According to r²SCAN-D4//ωB97X-D3(BJ), the vapor-phase conversion of AlF$_3$ and BBr$_3$ into AlBrF$_2$ and BBr$_2$F by exchange of ligands (remark: not checked against measurements) has a H(TS) − ΣH(isolated starting reactants) at 298 K for step 2 of 2 on the singlet path of -77.6 kJ/mol. At the r²SCAN on r²SCAN+rVV10 geometries level, an N atom (in C5H16NSi, which has no bond to the surface; bonded to H, 2 C and Si; donating an H bond to S) of reacted SiMe3(NMe2) (turned into C5H16NSi (with H from the slab, with no bond to the surface)) on zb-ZnS(110) with one H$_2$S per outermost Zn, 1/3 dissociated into SH + H (adsorbate coverage of 0.82 per nm²) (remark: the surface is metastable, as it has a lower form; other products may be lower) shows a ground-state partial charge on N from Bader analysis of -1.41 e, a Bader charge on N in the core-hole state, including the charge of the hole of -1.31 e and an increase in the adsorbate's Bader electron population with the core hole (an overestimate of the charge transfer) of 0.19.